Relaxed structures from a DFT study of Sc on Zn's site in ZnS (F-43m)

They can include metastable forms and reference structures, such as a clean host or a free molecule. Learned potentials proposed many of the starting structures, and made any amorphous part.

A periodic cell (S128ScZn127, charge +1), relaxed in HSE06:
256
Lattice="-10.8506 10.8506 10.8506 10.8506 -10.8506 10.8506 10.8506 10.8506 -10.8506" pbc="T T T"
S 9.441 9.441 -9.441
Zn 10.878 8.084 -8.084
Zn 8.083 10.878 -8.084
S 9.486 6.767 -6.768
S 6.767 9.486 -6.768
Zn 5.426 5.426 -5.426
Zn 10.853 5.412 -5.412
Zn 8.135 8.135 -5.411
Zn 5.412 10.853 -5.412
S 4.068 4.068 -4.069
S 9.492 4.064 -4.065
S 14.916 4.071 -4.072
S 6.779 6.779 -4.065
S 12.205 6.781 -4.068
S 4.064 9.492 -4.064
S 9.493 9.493 -4.067
S 6.78 12.205 -4.068
S 4.071 14.916 -4.072
Zn 5.439 2.721 -2.722
Zn 10.851 2.71 -2.71
Zn 16.262 2.715 -2.715
Zn 2.721 5.439 -2.722
Zn 8.141 5.426 -2.711
Zn 13.561 5.424 -2.71
Zn 5.426 8.14 -2.711
Zn 10.851 8.136 -2.707
Zn 2.709 10.851 -2.71
Zn 8.136 10.851 -2.707
Zn 5.424 13.561 -2.71
Zn 2.715 16.262 -2.715
S 4.076 1.357 -1.358
S 9.494 1.355 -1.356
S 14.917 1.357 -1.357
S 1.357 4.076 -1.357
S 6.783 4.07 -1.355
S 12.206 4.069 -1.356
S 4.07 6.783 -1.355
S 9.494 6.781 -1.356
S 1.355 9.494 -1.355
S 6.781 9.494 -1.356
S 4.068 12.206 -1.356
S 1.357 14.917 -1.357
Sc 0 -0.001 -0.001
Zn 5.444 0 0
Zn 10.85 0 0
Zn 16.257 0 0
Zn 8.143 2.714 -0.001
Zn 13.558 2.713 0
Zn 2.766 2.766 -0.028
Zn 0 5.444 0
Zn 5.438 5.438 -0.003
Zn 10.85 5.425 0
Zn 2.714 8.143 -0.001
Zn 8.141 8.14 -0.001
Zn 0 10.85 0
Zn 5.425 10.85 0
Zn 2.713 13.558 0
Zn 0 16.257 0
S 4.076 -1.357 1.357
S 9.494 -1.356 1.355
S 14.917 -1.358 1.357
S 1.409 1.409 1.409
S 6.784 1.357 1.357
S 12.207 1.355 1.355
S 17.625 1.357 1.357
S -1.357 4.076 1.357
S 4.083 4.083 1.364
S 9.495 4.069 1.356
S 14.918 4.069 1.354
S 1.357 6.784 1.357
S 6.786 6.786 1.358
S 12.207 6.781 1.355
S -1.356 9.494 1.355
S 4.069 9.495 1.356
S 9.495 9.495 1.356
S 1.355 12.207 1.355
S 6.781 12.207 1.355
S -1.357 14.917 1.357
S 4.069 14.918 1.354
S 1.357 17.625 1.357
Zn 5.439 -2.722 2.721
Zn 10.851 -2.71 2.71
Zn 16.262 -2.716 2.715
Zn 8.143 -0.001 2.714
Zn 13.558 0 2.714
Zn 5.439 2.715 2.715
Zn 10.85 2.71 2.71
Zn 16.261 2.721 2.721
Zn -2.722 5.44 2.721
Zn 2.715 5.439 2.715
Zn 8.14 5.424 2.71
Zn 13.56 5.426 2.71
Zn -0.001 8.143 2.714
Zn 5.424 8.14 2.71
Zn 10.85 8.136 2.707
Zn 2.71 10.85 2.71
Zn 8.136 10.85 2.707
Zn -2.71 10.851 2.71
Zn 0 13.558 2.714
Zn 5.426 13.56 2.711
Zn -2.716 16.262 2.715
Zn 2.721 16.261 2.721
Zn 2.766 -0.028 2.767
Zn -0.029 2.767 2.767
S 4.068 -4.069 4.068
S 9.492 -4.065 4.064
S 14.916 -4.072 4.071
S 1.357 -1.357 4.076
S 6.783 -1.355 4.07
S 12.206 -1.357 4.069
S -1.358 1.357 4.076
S 4.083 1.364 4.083
S 9.495 1.356 4.069
S 14.918 1.354 4.07
S -4.069 4.068 4.068
S 1.364 4.083 4.083
S 6.785 4.071 4.071
S 12.209 4.064 4.064
S -1.355 6.783 4.07
S 4.071 6.785 4.071
S 9.496 6.781 4.067
S -4.065 9.492 4.064
S 1.356 9.495 4.069
S 6.781 9.496 4.067
S -1.356 12.206 4.069
S 4.064 12.209 4.064
S -4.072 14.916 4.071
S 1.354 14.918 4.07
Zn 5.426 -5.426 5.426
Zn 10.853 -5.413 5.412
Zn 2.721 -2.722 5.44
Zn 8.14 -2.711 5.426
Zn 13.561 -2.71 5.424
Zn 0 0 5.444
Zn 5.438 -0.003 5.438
Zn 10.85 0 5.425
Zn -2.722 2.721 5.44
Zn 2.715 2.715 5.439
Zn 8.14 2.71 5.424
Zn 13.56 2.71 5.426
Zn -5.426 5.426 5.426
Zn -0.003 5.438 5.438
Zn 5.424 5.424 5.424
Zn 10.847 5.412 5.412
Zn -2.711 8.141 5.426
Zn 2.71 8.14 5.424
Zn 8.129 8.129 5.411
Zn 5.412 10.847 5.412
Zn -5.413 10.853 5.412
Zn 0 10.85 5.425
Zn -2.71 13.561 5.424
Zn 2.71 13.56 5.426
S 9.486 -6.768 6.768
S 6.779 -4.066 6.779
S 12.205 -4.068 6.781
S 4.07 -1.355 6.783
S 9.494 -1.356 6.781
S 1.357 1.357 6.784
S 6.786 1.358 6.786
S 12.206 1.355 6.781
S -1.355 4.07 6.783
S 4.071 4.071 6.785
S 9.496 4.067 6.781
S -4.066 6.779 6.779
S 1.358 6.786 6.786
S 6.782 6.782 6.782
S 12.215 6.767 6.767
S -6.768 9.486 6.767
S -1.356 9.494 6.781
S 4.067 9.496 6.781
S 9.493 9.493 6.774
S -4.068 12.205 6.781
S 1.355 12.207 6.781
S 6.768 12.215 6.768
Zn 10.879 -8.084 8.083
Zn 8.135 -5.411 8.135
Zn 5.426 -2.711 8.14
Zn 10.851 -2.708 8.136
Zn 2.713 -0.001 8.143
Zn 8.14 -0.001 8.14
Zn -0.001 2.714 8.143
Zn 5.424 2.71 8.14
Zn 10.85 2.707 8.137
Zn -2.711 5.426 8.141
Zn 2.71 5.424 8.14
Zn 8.129 5.411 8.129
Zn -5.412 8.135 8.135
Zn -0.001 8.141 8.141
Zn 5.411 8.129 8.129
Zn 10.822 8.084 8.084
Zn 2.707 10.85 8.136
Zn 8.084 10.823 8.084
Zn -8.084 10.878 8.084
Zn -2.708 10.851 8.137
S 9.441 -9.442 9.442
S -9.441 9.441 9.441
S 6.768 -6.768 9.486
S 4.064 -4.065 9.492
S 9.493 -4.067 9.493
S 1.355 -1.356 9.494
S 6.782 -1.356 9.494
S -1.356 1.355 9.494
S 4.069 1.356 9.495
S 9.495 1.356 9.495
S -4.065 4.064 9.492
S 1.356 4.069 9.495
S 6.78 4.067 9.496
S -6.768 6.767 9.486
S -1.356 6.782 9.494
S 4.067 6.78 9.496
S 9.493 6.774 9.493
S -4.067 9.493 9.493
S 1.356 9.495 9.495
S 6.774 9.493 9.493
Zn 2.71 2.709 10.85
Zn 8.136 2.707 10.85
Zn 5.412 5.412 10.847
Zn 2.707 8.136 10.85
Zn 8.084 8.084 10.823
Zn 8.084 -8.084 10.879
Zn 5.412 -5.413 10.853
Zn 2.71 -2.71 10.851
Zn 8.137 -2.708 10.851
Zn 0 0 10.85
Zn 5.425 0 10.85
Zn -2.71 2.71 10.851
Zn -5.413 5.412 10.854
Zn 0 5.425 10.85
Zn -8.084 8.083 10.879
Zn -2.708 8.137 10.851
S 6.781 -4.068 12.205
S 4.069 -1.357 12.206
S 1.355 1.355 12.207
S 6.781 1.355 12.207
S -1.357 4.069 12.206
S 4.064 4.064 12.209
S -4.068 6.781 12.205
S 1.355 6.781 12.207
S 6.767 6.767 12.215
Zn 5.424 -2.71 13.561
Zn 2.714 0 13.558
Zn 0 2.714 13.558
Zn 5.426 2.71 13.56
Zn -2.71 5.425 13.561
Zn 2.71 5.426 13.56
S 4.071 -4.072 14.916
S 1.357 -1.358 14.917
S -1.357 1.357 14.917
S 4.069 1.354 14.918
S -4.072 4.071 14.916
S 1.354 4.069 14.918
Zn 2.715 -2.716 16.262
Zn 0 0 16.257
Zn -2.715 2.715 16.262
Zn 2.721 2.721 16.261
S 1.357 1.357 17.625

A periodic cell (S128ScZn127, net moment 1 μB), relaxed in HSE06:
256
Lattice="-10.8506 10.8506 10.8506 10.8506 -10.8506 10.8506 10.8506 10.8506 -10.8506" pbc="T T T"
S 9.495 9.495 -9.495
Zn 5.427 5.427 -5.423
Zn 8.135 8.135 -5.434
S 4.075 4.075 -4.058
S 9.494 4.069 -4.07
S 6.783 6.784 -4.069
S 12.217 6.751 -4.106
S 4.069 9.495 -4.07
S 9.49 9.49 -4.078
S 6.75 12.217 -4.107
Zn 10.856 8.096 -2.763
Zn 8.095 10.857 -2.763
Zn 5.429 2.713 -2.708
Zn 10.85 2.715 -2.713
Zn 16.274 2.712 -2.709
Zn 2.713 5.429 -2.708
Zn 8.139 5.426 -2.713
Zn 13.566 5.419 -2.72
Zn 5.426 8.139 -2.713
Zn 2.715 10.851 -2.713
Zn 5.419 13.566 -2.72
Zn 2.712 16.275 -2.709
S 4.07 1.356 -1.355
S 9.498 1.359 -1.354
S 14.915 1.357 -1.354
S 1.355 4.07 -1.355
S 6.784 4.071 -1.355
S 12.205 4.074 -1.357
S 4.07 6.784 -1.355
S 9.494 6.787 -1.359
S 1.359 9.498 -1.354
S 6.786 9.495 -1.359
S 4.073 12.206 -1.357
S 1.357 14.916 -1.354
Zn -0.001 0 0
Zn 5.427 0 0
Zn 10.85 0 0
Zn 16.273 0 0
Zn 2.709 2.709 -0.001
Zn 8.14 2.716 0.001
Zn 13.559 2.716 -0.001
Zn -0.001 5.428 0
Zn 5.415 5.416 -0.001
Zn 10.85 5.431 0
Zn 2.715 8.141 0.001
Zn 8.11 8.111 0.006
Zn -0.001 10.85 0
Zn 5.431 10.85 0
Zn 2.715 13.56 -0.001
Zn -0.001 16.273 0
S 4.07 -1.357 1.355
S 1.354 1.355 1.356
S 6.784 1.357 1.354
S 12.202 1.359 1.354
S 17.63 1.356 1.355
S -1.357 4.07 1.355
S 4.063 4.063 1.355
S 9.495 4.074 1.357
S 14.916 4.071 1.355
S 1.357 6.785 1.354
S 6.762 6.762 1.366
S 12.206 6.787 1.359
S 4.073 9.495 1.357
S 1.359 12.203 1.354
S 6.786 12.206 1.359
S 4.07 14.916 1.355
S 1.355 17.63 1.355
S 9.405 9.406 1.469
Zn 2.713 -0.001 2.711
Zn 8.146 0.001 2.705
Zn 13.554 -0.002 2.705
Zn 18.987 0 2.711
Zn -0.001 2.713 2.711
Zn 5.426 2.712 2.709
Zn 10.849 2.715 2.713
Zn 16.271 2.713 2.707
Zn 2.712 5.426 2.709
Zn 8.134 5.419 2.72
Zn 13.561 5.426 2.713
Zn 0.001 8.146 2.705
Zn 5.419 8.135 2.72
Zn 2.715 10.85 2.713
Zn -0.003 13.555 2.705
Zn 5.426 13.562 2.713
Zn 2.713 16.271 2.707
Zn 0 18.987 2.711
Zn 10.844 8.096 2.763
Zn 8.095 10.844 2.763
S 9.494 -4.07 4.07
S 14.923 -4.064 4.073
S 1.356 -1.357 4.066
S 6.793 -1.359 4.056
S 12.205 -1.358 4.068
S 17.629 -1.357 4.063
S -1.358 1.357 4.066
S 4.071 1.356 4.063
S 9.495 1.357 4.068
S 14.907 1.358 4.056
S 1.356 4.071 4.063
S 6.777 4.063 4.073
S 12.206 4.069 4.07
S -1.359 6.793 4.056
S 4.063 6.778 4.073
S 9.483 6.751 4.106
S -4.07 9.495 4.07
S 1.357 9.496 4.068
S 6.75 9.484 4.106
S -1.358 12.205 4.068
S 4.069 12.206 4.07
S -4.064 14.923 4.073
S 1.357 14.907 4.056
S -1.357 17.63 4.063
Zn 10.847 -5.407 5.447
Zn 2.718 -2.719 5.409
Zn 8.139 -2.712 5.423
Zn 13.562 -2.711 5.427
Zn -0.001 0 5.422
Zn 5.443 0.003 5.404
Zn 10.85 0 5.425
Zn 16.257 -0.003 5.404
Zn -2.72 2.719 5.409
Zn 2.714 2.715 5.417
Zn 8.138 2.71 5.427
Zn 13.56 2.712 5.423
Zn 0.002 5.443 5.404
Zn 5.422 5.423 5.428
Zn 10.853 5.407 5.447
Zn -2.713 8.14 5.424
Zn 2.71 8.138 5.427
Zn 8.131 8.131 5.441
Zn -5.408 10.847 5.447
Zn -0.001 10.85 5.425
Zn 5.406 10.853 5.447
Zn -2.711 13.562 5.427
Zn 2.711 13.561 5.423
Zn -0.004 16.257 5.404
S 4.099 -1.367 6.744
S -1.367 4.099 6.744
S 9.493 -6.78 6.788
S 6.786 -4.073 6.777
S 12.208 -4.057 6.794
S 9.492 -1.355 6.782
S 1.36 1.36 6.772
S 6.78 1.355 6.78
S 12.207 1.354 6.782
S 4.066 4.066 6.782
S 9.492 4.057 6.794
S 14.913 4.072 6.777
S -4.073 6.787 6.777
S 1.355 6.781 6.781
S 6.774 6.775 6.792
S 12.207 6.779 6.788
S -6.78 9.494 6.788
S -1.355 9.493 6.782
S 4.056 9.492 6.795
S 9.493 9.493 6.785
S -4.058 12.209 6.795
S 1.354 12.208 6.782
S 6.779 12.207 6.788
S 4.072 14.914 6.777
Zn 10.85 -8.138 8.14
Zn 8.138 -5.425 8.142
Zn 5.43 -2.716 8.131
Zn 10.848 -2.705 8.145
Zn 2.754 -0.006 8.088
Zn 8.134 -0.001 8.138
Zn 5.423 2.711 8.137
Zn 10.852 2.704 8.145
Zn -0.007 2.754 8.088
Zn -2.717 5.431 8.131
Zn 2.71 5.423 8.138
Zn 8.137 5.421 8.143
Zn -5.425 8.138 8.142
Zn -0.001 8.135 8.138
Zn 5.42 8.137 8.143
Zn 10.849 8.137 8.14
Zn -2.705 10.848 8.145
Zn 8.136 10.85 8.14
Zn -8.138 10.851 8.14
Zn 2.704 10.852 8.145
S 1.444 -1.445 9.381
S -1.445 1.443 9.382
S 9.495 -9.496 9.495
S 6.786 -6.787 9.495
S 4.087 -4.088 9.485
S 9.492 -4.066 9.497
S 6.776 -1.356 9.493
S 4.063 1.355 9.492
S 9.491 1.352 9.497
S -4.089 4.087 9.485
S 1.355 4.063 9.492
S 6.779 4.066 9.496
S -6.788 6.787 9.495
S -1.356 6.776 9.493
S 4.065 6.779 9.496
S 9.494 6.78 9.495
S -9.496 9.495 9.495
S -4.066 9.493 9.497
S 1.352 9.491 9.497
S 6.779 9.494 9.495
Zn 2.739 -2.74 10.845
Zn 8.134 -2.71 10.85
Zn -2.741 2.739 10.845
Zn 5.434 5.434 10.85
Zn -2.71 8.134 10.85
Zn 8.14 8.141 10.849
Zn 8.14 -8.141 10.852
Zn 5.434 -5.435 10.852
Sc -0.001 -0.001 10.851
Zn 5.419 0 10.851
Zn 2.739 2.739 10.857
Zn 8.134 2.709 10.851
Zn -5.435 5.434 10.852
Zn -0.001 5.419 10.851
Zn -8.142 8.141 10.852
Zn 2.709 8.134 10.851
S 6.779 -4.066 12.205
S 4.063 -1.356 12.21
S 9.491 -1.353 12.204
S 6.776 1.355 12.208
S -1.356 4.063 12.209
S 4.087 4.087 12.216
S 9.492 4.065 12.205
S -4.067 6.779 12.205
S 1.355 6.776 12.208
S 6.786 6.787 12.206
S -1.353 9.491 12.204
S 4.065 9.493 12.205
S 1.444 1.443 12.32
Zn 8.137 -5.421 13.558
Zn 5.423 -2.712 13.564
Zn 2.754 0.006 13.613
Zn 8.134 0 13.564
Zn 5.431 2.715 13.57
Zn 0.006 2.754 13.613
Zn -2.712 5.423 13.564
Zn 2.715 5.431 13.57
Zn 8.138 5.424 13.56
Zn -5.422 8.137 13.558
Zn 0 8.135 13.563
Zn 5.424 8.138 13.56
S 6.774 -6.775 14.909
S 4.066 -4.067 14.919
S 1.36 -1.361 14.929
S -1.361 1.36 14.929
S -4.067 4.066 14.919
S -6.776 6.775 14.909
S 4.099 1.366 14.957
S 1.366 4.099 14.957
Zn 5.422 -5.423 16.273
Zn 2.714 -2.715 16.285
Zn -0.001 0 16.279
Zn -2.716 2.715 16.285
Zn 2.718 2.719 16.292
Zn -5.424 5.423 16.273
S 1.356 1.357 17.635

A periodic cell (S128ScZn127, charge +1), relaxed in DD-r2SCAN (18.4% exact exchange):
256
Lattice="-10.7866 10.7866 10.7866 10.7866 -10.7866 10.7866 10.7866 10.7866 -10.7866" pbc="T T T"
S 9.379 9.38 -9.38
Zn 10.813 8.034 -8.034
Zn 8.034 10.813 -8.034
S 9.428 6.726 -6.726
S 6.725 9.429 -6.726
Zn 5.393 5.393 -5.393
Zn 10.789 5.379 -5.379
Zn 8.086 8.087 -5.378
Zn 5.379 10.789 -5.379
S 4.043 4.044 -4.043
S 9.435 4.04 -4.039
S 14.826 4.049 -4.048
S 6.738 6.738 -4.04
S 12.132 6.741 -4.044
S 4.039 9.436 -4.039
S 9.437 9.437 -4.042
S 6.741 12.132 -4.044
S 4.048 14.827 -4.048
Zn 5.407 2.705 -2.705
Zn 10.787 2.693 -2.693
Zn 16.164 2.7 -2.7
Zn 2.704 5.407 -2.705
Zn 8.092 5.394 -2.694
Zn 13.48 5.393 -2.694
Zn 5.393 8.093 -2.694
Zn 10.787 8.089 -2.691
Zn 2.693 10.787 -2.693
Zn 8.088 10.787 -2.691
Zn 5.393 13.481 -2.694
Zn 2.7 16.165 -2.7
S 4.051 1.349 -1.349
S 9.437 1.347 -1.347
S 14.829 1.349 -1.349
S 6.742 4.046 -1.346
S 12.133 4.045 -1.348
S 1.348 4.052 -1.349
S 4.045 6.743 -1.346
S 9.438 6.742 -1.347
S 1.347 9.438 -1.347
S 6.741 9.438 -1.347
S 4.044 12.134 -1.348
S 1.349 14.829 -1.349
Sc -0.001 0 0
Zn 5.411 0 0
Zn 10.786 0 0
Zn 16.161 0 0
Zn 8.095 2.698 0
Zn 13.477 2.698 0.001
Zn 2.752 2.753 -0.027
Zn -0.001 5.412 0
Zn 5.407 5.407 -0.003
Zn 10.786 5.393 0
Zn 2.697 8.095 0
Zn 8.093 8.093 -0.001
Zn -0.001 10.787 0
Zn 5.393 10.787 0
Zn 2.697 13.478 0
Zn -0.001 16.162 0
S 4.051 -1.349 1.349
S 9.437 -1.347 1.347
S 14.829 -1.349 1.35
S 6.744 1.349 1.349
S 12.135 1.347 1.347
S 17.521 1.349 1.349
S 9.439 4.045 1.348
S 14.83 4.045 1.346
S -1.349 4.052 1.349
S 1.349 6.744 1.349
S 12.134 6.742 1.347
S -1.348 9.438 1.347
S 4.044 9.439 1.348
S 9.439 9.44 1.349
S 1.347 12.135 1.347
S 6.741 12.135 1.347
S -1.35 14.829 1.349
S 4.045 14.83 1.346
S 1.348 17.521 1.349
S 1.406 1.407 1.407
S 4.06 4.061 1.358
S 6.747 6.747 1.351
Zn 5.407 -2.705 2.705
Zn 10.787 -2.693 2.694
Zn 16.164 -2.7 2.7
Zn 8.095 0 2.698
Zn 13.477 0 2.698
Zn 5.408 2.7 2.7
Zn 10.785 2.693 2.694
Zn 16.165 2.705 2.705
Zn -2.705 5.407 2.705
Zn 2.7 5.408 2.7
Zn 8.092 5.393 2.694
Zn 13.48 5.393 2.694
Zn -0.001 8.095 2.698
Zn 5.393 8.093 2.694
Zn 10.786 8.089 2.692
Zn -2.694 10.787 2.694
Zn 2.693 10.786 2.694
Zn 8.088 10.786 2.692
Zn 0 13.478 2.698
Zn 5.393 13.481 2.694
Zn -2.701 16.165 2.7
Zn 2.704 16.166 2.705
Zn 2.752 -0.027 2.753
Zn -0.027 2.752 2.752
S 4.043 -4.044 4.044
S 9.435 -4.039 4.04
S 14.826 -4.048 4.049
S 6.742 -1.346 4.046
S 12.133 -1.348 4.045
S 9.439 1.348 4.045
S 14.83 1.346 4.046
S -4.044 4.044 4.044
S 6.746 4.048 4.049
S 12.137 4.04 4.04
S -1.346 6.743 4.046
S 4.048 6.746 4.049
S 9.44 6.741 4.044
S -4.04 9.436 4.04
S 1.348 9.439 4.045
S 6.741 9.441 4.044
S -1.349 12.134 4.045
S 4.039 12.138 4.04
S -4.049 14.827 4.049
S 1.345 14.83 4.046
S 1.348 -1.349 4.052
S -1.349 1.349 4.052
S 4.06 1.358 4.061
S 1.357 4.061 4.061
Zn 5.393 -5.393 5.393
Zn 10.789 -5.379 5.379
Zn 2.704 -2.705 5.407
Zn 8.092 -2.694 5.394
Zn 13.48 -2.694 5.393
Zn -0.001 0 5.412
Zn 5.407 -0.003 5.407
Zn 10.786 0 5.393
Zn -2.705 2.705 5.407
Zn 2.7 2.7 5.408
Zn 8.092 2.694 5.393
Zn 13.48 2.694 5.394
Zn -5.394 5.393 5.393
Zn -0.003 5.407 5.407
Zn 5.393 5.393 5.394
Zn 10.783 5.379 5.379
Zn -2.695 8.092 5.394
Zn 2.694 8.093 5.393
Zn 8.081 8.082 5.379
Zn -5.38 10.789 5.379
Zn -0.001 10.787 5.393
Zn 5.379 10.784 5.379
Zn -2.695 13.481 5.393
Zn 2.693 13.481 5.394
S 9.428 -6.726 6.726
S 6.738 -4.04 6.738
S 12.132 -4.044 6.741
S 4.045 -1.346 6.743
S 9.438 -1.347 6.742
S 1.349 1.349 6.744
S 12.134 1.347 6.742
S 6.747 1.351 6.747
S -1.346 4.045 6.743
S 4.048 4.048 6.746
S 9.44 4.044 6.741
S -4.041 6.738 6.738
S 1.35 6.747 6.747
S 6.742 6.743 6.743
S 12.144 6.726 6.726
S -6.726 9.429 6.726
S -1.348 9.438 6.742
S 4.043 9.441 6.741
S 9.437 9.438 6.735
S -4.044 12.133 6.741
S 1.347 12.135 6.742
S 6.725 12.144 6.726
Zn 10.813 -8.034 8.034
Zn 10.759 8.034 8.034
Zn -8.035 10.813 8.034
Zn 8.033 10.76 8.034
Zn 8.086 -5.378 8.087
Zn 5.393 -2.694 8.093
Zn 10.787 -2.691 8.089
Zn 2.697 0 8.095
Zn 8.093 -0.001 8.093
Zn -0.001 2.698 8.095
Zn 5.393 2.694 8.093
Zn 10.786 2.691 8.089
Zn -2.695 5.393 8.092
Zn 2.694 5.393 8.093
Zn 8.081 5.379 8.082
Zn -5.379 8.087 8.087
Zn -0.001 8.093 8.093
Zn 5.379 8.082 8.082
Zn -2.692 10.787 8.089
Zn 2.691 10.786 8.089
S 9.379 -9.38 9.38
S 6.725 -6.726 9.429
S 4.039 -4.04 9.436
S 9.437 -4.043 9.437
S 1.347 -1.347 9.438
S 6.741 -1.347 9.438
S -1.348 1.347 9.438
S 4.044 1.348 9.439
S 9.439 1.349 9.44
S -4.04 4.04 9.436
S 1.348 4.045 9.439
S 6.741 4.044 9.441
S -6.726 6.726 9.429
S -1.348 6.742 9.438
S 4.043 6.741 9.441
S 9.437 6.735 9.438
S -9.381 9.38 9.38
S -4.043 9.437 9.437
S 1.348 9.44 9.44
S 6.734 9.438 9.438
Zn 8.034 -8.034 10.814
Zn 5.379 -5.379 10.789
Zn 2.693 -2.693 10.787
Zn 8.088 -2.691 10.787
Zn -0.001 0 10.787
Zn 5.393 0 10.787
Zn -2.694 2.693 10.787
Zn 2.693 2.693 10.786
Zn 8.088 2.691 10.786
Zn -5.38 5.379 10.789
Zn -0.001 5.393 10.787
Zn 5.379 5.379 10.784
Zn -8.035 8.034 10.813
Zn 8.034 8.034 10.76
Zn -2.692 8.089 10.787
Zn 2.691 8.089 10.786
S 6.741 -4.044 12.133
S 4.044 -1.348 12.134
S 1.347 1.347 12.135
S 6.741 1.347 12.135
S -1.349 4.045 12.134
S 4.039 4.04 12.138
S -4.044 6.741 12.133
S 1.347 6.742 12.135
S 6.725 6.726 12.144
Zn 5.393 -2.694 13.481
Zn 2.697 0 13.478
Zn 0 2.698 13.478
Zn 5.393 2.694 13.481
Zn -2.695 5.393 13.481
Zn 2.693 5.393 13.481
S 4.048 -4.048 14.827
S 1.349 -1.349 14.829
S -1.35 1.349 14.829
S 4.045 1.346 14.83
S -4.049 4.049 14.827
S 1.345 4.045 14.83
Zn 2.7 -2.7 16.165
Zn -0.001 0 16.162
Zn -2.701 2.7 16.165
Zn 2.704 2.705 16.166
S 1.348 1.349 17.521
